Calculated properties

formula & system & method & remark & result \\
\hline
a-Al$_2$O$_3$ with an OH site density of 7.2 sites/nm² & reaction O-H* + MoO2Br2 → O-MoO2Br* + HBr at a full inhibitor layer of bis(dimethylamino)dimethylsilane (bound by SiMe2(NMe2)2 + H* → SiC4H12N* + C2H7N; 1.8 per nm²), less one molecule per cell,, 1.11 nm² surface unit cell, gas-phase pressure of 10 Pa & transition-state theory on r²SCAN+rVV10 & not checked against measurements; one patch of a glass that a learned potential made; the slab has a lower form; with estimated vibrations & log10[k$_{des}$(product) (s⁻¹)] at 400 °C 12.4; log10 of the reactive sticking probability at 400 °C -0.1 \\
methylated a-SiO$_2$ slab modeling SiOCH, bearing 2.8 Si-CH$_3$ groups and 1.4 OH groups per nm² & reaction O-H* + Si(nPr)(OMe)3 → O-Si(nPr)(OMe)2* + MeOH (Si(nPr)(OMe)3 = trimethoxy(propyl)silane), 1.45 nm² surface unit cell, gas-phase pressure of 10 Pa & transition-state theory on optB88-vdW//r²SCAN+rVV10 & not checked against measurements; one patch of a glass that a learned potential made; the slab may have a lower form & log10[k$_{des}$(product) (s⁻¹)] at 250 °C 12.7 \\
a-Si$_3$N$_4$ slab terminated by NH$_2$ (4.3 nm⁻²) and NH (4.3 nm⁻²) & reaction CH3O3S* + H2 → MeSO3H + H* at a full inhibitor layer of methanesulfonic acid (bound by MeSO3H + NH2* → CH3SO3* + NH3; 3.4 per nm²), 1.16 nm² surface unit cell, gas-phase pressure of 10 Pa & transition-state theory on r²SCAN+rVV10 & this method missed its lab check on layers' densities and losses; its edge-sharing tetrahedra may be unusually reactive; one patch of a glass that a learned potential made; the slab has a lower form & log10[k$_{des}$(product) (s⁻¹)] at 250 °C 10.8; log10 of the reactive sticking probability at 250 °C -23.5 \\
a-TiO$_2$ with an OH site density of 4.1 sites/nm² & reaction O-H* + HfCl4 → O-HfCl3* + HCl at a full inhibitor layer of acetylacetone (enol) (bound by Hacac + OH* → C5H7O2* + H2O; 2.0 per nm²), less one molecule per cell,, 1.46 nm² surface unit cell, gas-phase pressure of 10 Pa & transition-state theory on r²SCAN+rVV10 & not checked against measurements; one patch of a glass that a learned potential made; with estimated vibrations & log10[k$_{des}$(product) (s⁻¹)] at 250 °C 11.8; log10 of the reactive sticking probability at 250 °C 0.0 \\